First-principles data

* a-InGaZnO4 (cooling rate 270 K/ps), Zn atom (neighbours O at 1.96, 2.03, 2.05 and 2.07 Å; H at 1.74 Å; nearest metal Zn at 2.74 Å; 1.74 Å from the defect) at interstitial H (charge 0; as H on metal; nearest metals Zn at 1.7 Å, In at 2.1 Å, Ga at 2.7 Å, Zn at 2.8 Å and Ga at 3.0 Å): r2SCAN (remark: a learned potential made the glass; the structure isn't a minimum in HSE06; the isotropic part lacks core polarization; this form is never the stable one in HSE06) isotropic value of the ⁶⁷Zn hyperfine A tensor -26.4 MHz, ⁶⁷Zn hyperfine tensor eigenvalue closest to zero -10.0 MHz, ⁶⁷Zn HFC tensor principal value of intermediate magnitude -31.3 MHz, ⁶⁷Zn hyperfine tensor eigenvalue of greatest magnitude -37.9 MHz